Computed values

Task: estimate the LAK on r²SCAN geometries result for the O atom (of those within 4 Å) whose 1s level changes most at an O vacancy (charge 0) in amorphous In-Ga-Zn oxide (In:Ga:Zn = 1:4:1) (remark: such values missed their lab check; a learned potential made the glass; some sites may ionize in a larger cell; some sites include a lasting rearrangement of the glass).
Answer: size of the quadrupole coupling C_Q of ¹⁷O, mean over the 3 sites where it's bonded to 1 In, 1 Ga and 1 Zn 4.76 MHz

Q: What does LAK on r²SCAN geometries give for the O atom (of those within 4 Å) whose 1s level changes most at an O vacancy (charge +2) in amorphous In2O3 (remark: such values missed their lab check; a learned potential made the glass; some sites aren't minima in HSE06; some sites include a lasting rearrangement of the glass)?
A: The ¹⁷O NMR quadrupolar coupling magnitude abs(C_Q), averaged over 29 sites is 3.53 MHz, the ¹⁷O C_Q magnitude (min of 29 sites) is 0.52 MHz, the highest absolute value of C_Q(¹⁷O) across 29 sites is 6.02 MHz, the SD (1σ) of abs(C_Q) for ¹⁷O over 29 sites is 1.50 MHz, the size of the quadrupole coupling C_Q of ¹⁷O, mean over the 17 sites where it's bonded to 3 In is 4.42 MHz and the size of the quadrupole coupling C_Q of ¹⁷O, mean over the 11 sites where it's bonded to 4 In is 2.27 MHz.

Q: What does DFT-r2SCAN give for the O atom (of those within 4 Å) whose 1s level changes most at an O vacancy holding one H (charge +1) in amorphous In-Ga-Zn oxide (In:Ga:Zn = 3:1:1) (remark: such values missed their lab check; a learned potential made the glass; some sites include a lasting rearrangement of the glass)?
A: The absolute value of C_Q(¹⁷O), averaged over the 4 sites with 3 In + 1 Ga coordination is 2.13 MHz.

Q: What does DFT-r2SCAN give for the O atom (of those within 4 Å) whose 1s level changes most at an O vacancy holding one H (charge -1; with two electrons trapped on metals) in amorphous In-Ga-O with In:Ga = 2:1 (remark: such values missed their lab check; a learned potential made the glass; most sites may ionize in a larger cell; some sites aren't minima in HSE06; some sites include a lasting rearrangement of the glass; most sites are probably less stable than at charge +1)?
A: The absolute value of C_Q(¹⁷O), averaged over the 5 sites with 3 In + 1 Ga coordination is 2.62 MHz and the absolute value of C_Q(¹⁷O), averaged over the 5 sites with 1 In + 2 Ga coordination is 5.13 MHz.

Task: estimate the HSE06 on r²SCAN geometries result for the O atom (of those within 4 Å) whose 1s level changes most at an O vacancy (charge +2) in amorphous In-Ga-O with In:Ga = 1:2 (remark: such values missed their lab check; a learned potential made the glass; some sites include a lasting rearrangement of the glass).
Answer: absolute value of C_Q(¹⁷O), averaged over the 6 sites with 2 In + 2 Ga coordination 1.80 MHz and absolute value of C_Q(¹⁷O), averaged over the 16 sites with 1 In + 2 Ga coordination 5.51 MHz

Q: What does HSE06 on r²SCAN geometries give for a hydroxyl's O at interstitial H (charge +1) in amorphous multicomponent oxide with In, Ga and Zn cations in a mole ratio of 4:1:1 (remark: such values missed their lab check; a learned potential made the glass; some sites aren't minima in HSE06; some sites include a lasting rearrangement of the glass)?
A: The absolute value of C_Q(¹⁷O), averaged over the 6 sites with 2 In + 1 Zn coordination is 4.43 MHz and the size of the quadrupole coupling C_Q of ¹⁷O, mean over the 11 sites where it's bonded to 3 In is 5.23 MHz.

Task: estimate the DFT-r2SCAN result for the O atom (of those within 4 Å) whose 1s level changes most at an O vacancy holding one H (charge -1; with two electrons trapped on metals) in amorphous multicomponent oxide with In, Ga and Zn cations in a mole ratio of 4:2:3 (remark: such values missed their lab check; a learned potential made the glass; most sites may ionize in a larger cell; some sites include a lasting rearrangement of the glass; most sites are probably less stable than at charge +1).
Answer: ¹⁷O NMR quadrupolar coupling magnitude abs(C_Q), averaged over 23 sites 3.92 MHz, ¹⁷O C_Q magnitude (min of 23 sites) 1.79 MHz, highest absolute value of C_Q(¹⁷O) across 23 sites 5.60 MHz, SD (1σ) of abs(C_Q) for ¹⁷O over 23 sites 1.26 MHz, size of the quadrupole coupling C_Q of ¹⁷O, mean over the 3 sites where it's bonded to 2 In, 1 Ga and 1 Zn 2.54 MHz and size of the quadrupole coupling C_Q of ¹⁷O, mean over the 5 sites where it's bonded to 3 In 4.10 MHz

Q: What does LAK on r²SCAN geometries give for the O atom (of those within 4 Å) whose 1s level changes most at an O vacancy (charge 0) in amorphous Ga-Zn-O with Ga:Zn = 1:5 (remark: such values missed their lab check; a learned potential made the glass; some sites include a lasting rearrangement of the glass)?
A: The size of the quadrupole coupling C_Q of ¹⁷O, mean over the 3 sites where it's bonded to 3 Zn is 3.75 MHz and the size of the quadrupole coupling C_Q of ¹⁷O, mean over the 9 sites where it's bonded to 4 Zn is 2.66 MHz.

Task: estimate the DFT-r2SCAN result for the O atom (of those within 4 Å) whose 1s level changes most at an O vacancy (charge 0) in amorphous In-Ga-O with In:Ga = 3:1 (remark: such values missed their lab check; a learned potential made the glass; some sites may ionize in a larger cell; some sites aren't minima in HSE06; some sites include a lasting rearrangement of the glass).
Answer: absolute value of C_Q(¹⁷O), averaged over the 3 sites with 3 In + 1 Ga coordination 2.17 MHz, size of the quadrupole coupling C_Q of ¹⁷O, mean over the 5 sites where it's bonded to 4 In 2.13 MHz and absolute value of C_Q(¹⁷O), averaged over the 3 sites with 1 In + 2 Ga coordination 4.81 MHz

Task: estimate the LAK on r²SCAN geometries result for the O atom (of those within 4 Å) whose 1s level changes most at an O vacancy holding one H (charge -1; with two electrons trapped on metals) in amorphous multicomponent oxide with In, Ga and Zn cations in a mole ratio of 2:1:2 (remark: such values missed their lab check; a learned potential made the glass; most sites may ionize in a larger cell; some sites aren't minima in HSE06; some sites include a lasting rearrangement of the glass; most sites are probably less stable than at charge +1).
Answer: absolute value of C_Q(¹⁷O), averaged over the 3 sites with 1 In + 2 Zn coordination 3.29 MHz and absolute value of C_Q(¹⁷O), averaged over the 3 sites with 1 In + 3 Zn coordination 2.82 MHz

Q: What does LAK on r²SCAN geometries give for the O atom (of those within 4 Å) whose 1s level changes most at interstitial H (charge -1) in amorphous Ga-Zn-O with Ga:Zn = 5:1 (remark: such values missed their lab check; a learned potential made the glass; some sites include a lasting rearrangement of the glass; most sites probably have a lower form)?
A: The absolute value of C_Q(¹⁷O), averaged over the 4 sites with 3 Ga + 1 Zn coordination is 3.25 MHz.

Task: estimate the LAK on r²SCAN geometries result for a hydroxyl's O at interstitial H (charge -1; with two electrons trapped on metals) in a-InGaZnO4 (cooling rate 270 K/ps) (remark: such values missed their lab check; a learned potential made the glass; some sites may ionize in a larger cell; some sites aren't minima in HSE06; most sites include a lasting rearrangement of the glass; most sites are probably less stable than at charge +1).
Answer: absolute value of C_Q(¹⁷O), averaged over the 6 sites with 2 In + 1 Zn coordination 5.09 MHz and absolute value of C_Q(¹⁷O), averaged over the 5 sites with 1 In + 2 Zn coordination 5.90 MHz

Q: What does LAK on r²SCAN geometries give for the O atom (of those within 4 Å) whose 1s level changes most at an O vacancy holding two H (charge 0) in amorphous Ga2O3 (remark: such values missed their lab check; a learned potential made the glass)?
A: The ¹⁷O NMR quadrupolar coupling magnitude abs(C_Q), averaged over 8 sites is 5.33 MHz, the ¹⁷O C_Q magnitude (min of 8 sites) is 4.15 MHz, the highest absolute value of C_Q(¹⁷O) across 8 sites is 6.25 MHz and the SD (1σ) of abs(C_Q) for ¹⁷O over 8 sites is 0.68 MHz.

Task: estimate the DFT-r2SCAN result for a hydroxyl's O at interstitial H (charge -1; with two electrons trapped on metals) in amorphous multicomponent oxide with In, Ga and Zn cations in a mole ratio of 2:1:3 (remark: such values missed their lab check; a learned potential made the glass; most sites may ionize in a larger cell; some sites aren't minima in HSE06; most sites include a lasting rearrangement of the glass; most sites are probably less stable than at charge +1).
Answer: ¹⁷O NMR quadrupolar coupling magnitude abs(C_Q), averaged over 29 sites 4.96 MHz, ¹⁷O C_Q magnitude (min of 29 sites) 1.35 MHz, highest absolute value of C_Q(¹⁷O) across 29 sites 7.54 MHz, SD (1σ) of abs(C_Q) for ¹⁷O over 29 sites 1.46 MHz, absolute value of C_Q(¹⁷O), averaged over the 5 sites with 2 In + 1 Zn coordination 4.19 MHz and absolute value of C_Q(¹⁷O), averaged over the 6 sites with 1 In + 2 Zn coordination 5.57 MHz